When Mn at the coherent Cu(111)/bilayer h-BN interface (most favorable segregation site, 1 solute per 0.66 nm², supercell with 1:1 surface cells, rotation angle 0°, in-plane strains in BN of 0.7% and 0.7%) is calculated with r2SCAN+rVV10 (remark: an idealized interface, with no sites tried inside the BN), the shortest Mn-Cu distance from the solute is 2.57 Å, the shortest Mn-N distance from the solute is 2.79 Å, the shortest Mn-B distance from the solute is 3.20 Å, the QTAIM charge of the Mn solute is 0.72 e, the Hirshfeld magnetic moment of the Mn solute is 4.16 μ_B and the volume of the Voronoi polyhedron around the Mn solute is 14.5 Å^3.